## B2AsP (space group No. 122)
r2SCAN+rVV10 results
formation energy: -0.30 eV/atom

## Zr10Ga3Sb3 (space group No. 189)
r²SCAN results
formation energy: -0.73 eV/atom

## BaTaO3 (space group No. 221)
r²SCAN results
formation energy: -3.14 eV/atom

## CaZr2Ir2 (space group No. 139)
r²SCAN results
formation energy: -0.78 eV/atom